Tl<sub>2</sub>TiO<sub>3</sub> (No. 62); r2SCAN meta-GGA; magnetic moment: 0.0 μB/atom
TaZnAl (No. 74); DFT (PBE); magnetic moment: 0.0 μB/atom
CICl<sub>4</sub> (No. 139); r2SCAN+D4; magnetic moment: 0.0 μB/atom
Ca<sub>2</sub>Al<sub>5</sub>Si (No. 123); DFT (PBEsol); magnetic moment: 0.0 μB/atom